- HfTiNi2Si2 (R3m): HLE17 calculated widest gap near the Fermi level 0.485 eV, calculated gap between filled and empty levels 0.485 eV
- hexagonal VPt₃ (No. 194): r2SCAN density of states within about 0.2 eV of the Fermi level 0.870 states/eV per atom, spin polarisation near the Fermi level 50.68 %, largest spin moment on one atom 1.232 μB [experimental value: VPt3 (phase not stated): ordered moment = 1 μB (for V, 1.7 K, atomically ordered)]
- orthorhombic RbBeCl₃(010) surface (No. 36), 6.9 Å thick film: HSE12s calculated band gap 6.6 eV
- Ti2FeIr (Fm-3m), (110) surface, 8.5 Å film: SevenNet-0 (machine-learned potential) surface energy 1.5 J/m2
- NbRhNi2 (Pmmn), (001) surface, 9.2 Å film: MACE-MPA-0 (machine-learned potential) surface energy 2.5 J/m2
- Cs2Al2P2O9 (P-1), neutral P vacancy, 45-atom cell, from the pure elements: PBEsol formation energy 11.9 eV
- tetragonal Hf₂FePdSb₂ (No. 122): LDA volume 19 Å³/atom
- Rb2PdH2 (I4/mmm), (001) surface, 19.0 Å film: HSE06 (remark: doubtful) electron affinity 0.5 eV
- triclinic RbSbS₂ (No. 2): r²SCAN+rVV10 formation energy -0.9 eV/atom
- Mg6Ga5Al (Immm): SCAN+rVV10 calculated band gap 0.0 eV
- cubic Nb₉Mo₇ (No. 221), Ta_Nb (next to 8 Nb), substitution level 1/18: PET-MAD-S 1.6 (machine-learned potential) substitution energy -0.1 eV
- trigonal Ta₁₀Ge₇ (No. 162): PBEsol (remark: without LO-TO splitting) highest zone-center phonon 293 cm-1
- monoclinic NaLiMnI₂Br₂ (No. 5): PBEsol (remark: doubtful: two programs disagree under PBEsol) electron effective mass 6.92 m_e
- BaSr2RhO5 (Immm), (010) surface, 5.9 Å film: rVV10+SOC work function 3.7 eV
- tetragonal MgTl₂SiTe₄ (No. 121): LDA (remark: doubtful: the gap is so narrow that the bands may be inverted) hole mass (harmonic mean over directions) 0.320 m_e
- cubic Cs₂UI₆ (No. 225): PBEsol+U largest spin moment on one atom 2.176 μB
- triclinic B₄TeSe₃S₄ (No. 1): rVV10 volume 23 Å³/atom
- tetragonal Pd₄As(001) surface (No. 114), 8.5 Å thick film: r²SCAN+SOC work function 4.6 eV
- In3AlN2As2 (Pm): r2SCAN lattice constant a 6.611 Å, lattice constant b 3.813 Å, lattice constant c 12.61 Å
- rhombohedral Sn₃PtS₈ (No. 166), sheet, thickness 1 layer: MACE-MPA-0+D3(BJ) (machine-learned potential) cleavage energy 0.4 J/m2
- orthorhombic VNbO₄(010) surface (No. 60), 5.7 Å thick film: WC density of states within about 0.2 eV of the Fermi level 0.319 states/eV per atom, spin polarisation near the Fermi level 97.20 %, largest spin moment on one atom 1.694 μB
- ScGaO3 (C2/c): r2SCAN formation energy -3.0 eV/atom
- orthorhombic PbN₃Br (No. 62): r2SCAN formation energy -0.1 eV/atom
- triclinic TaW₂MoS₈ (No. 1), S_W× (site 1 of 2), pure-element reservoirs, 24-atom supercell: optPBE-vdW (remark: doubtful: it includes the strain energy of another functional's geometry) formation energy 4.7 eV